Simulation summary

MgZnPbTiO<sub>6</sub> in R3, No. 146, on the lattice of MgZnPbMnO6; DFT-LDA; average electron effective mass 0.48 m_e
NaLi<sub>2</sub>CrO<sub>4</sub> in I-42m, No. 121; MACE-MPA-0 (machine-learned potential); bulk elastic modulus 50 GPa